DFT results

1. Mn2Fe5Co [P-6m2]: PBEsol formation energy -0.03 eV atom⁻¹
2. Sc$_2$Zr$_2$N$_3$ [C2/m]: PBEsol formation energy -1.75 eV atom⁻¹
3. TaNb$_5$Co$_7$ [R3m]: r²SCAN+rVV10 formation energy -0.07 eV atom⁻¹
4. RbKLiAs [P2$_1$/m]: PBEsol formation energy -0.43 eV atom⁻¹
5. CsRbNa$_4$Ag$_6$P$_4$ [P2/m]: HSE06 formation energy -0.32 eV atom⁻¹
6. ZrSnSe$_4$ [P2/c], 2D sheet, 1 layer: vdW-DF2 formation energy -0.70 eV atom⁻¹
7. KNa$_2$P [Pmmn]: vdW-DF3-opt2 (remark: doubtful: it includes the strain energy of another functional's geometry) formation energy -0.33 eV atom⁻¹
8. SrAuAl [Pnma]: r²SCAN+rVV10 (remark: doubtful: it includes the strain energy of another functional's geometry) formation energy -0.65 eV atom⁻¹